crystal, symmetry, system, functional, lowest optical phonon at the zone centre (negative if imaginary) [cm⁻¹], mean electronic relative permittivity, long-wavelength refractive index (mean over directions)
SrCa5O6, C2/m, -1.5% biaxial strain parallel to (001), DFT (PBEsol), 155.9, 3.878, 1.969